First-principles data

RPBE on rescaled r2SCAN geometries gives the Ru_Cu-N_i pair in cubic copper (Cu) (Fm-3m) (periodic simulation cell of 108 sites) (remark: not checked against measurements; only an order of magnitude, with no vibrational entropy) a common logarithm of the equilibrium pair formation constant at 100 °C (pairs over the product of unbound solutes, each normalised per host atom, at infinite dilution) of 9.5 and a common logarithm of the equilibrium pair formation constant at 400 °C (pairs over the product of unbound solutes, each normalised per host atom, at infinite dilution) of 5.6.